A neutral native N interstitial in AlB$_2$N$_3$ (Cmc2$_1$, no. 36) (48-atom cell, from the pure elements) was studied in LDA (remark: doubtful: it includes the strain energy of another functional's geometry), where its E$_f$ equals 3.29 eV.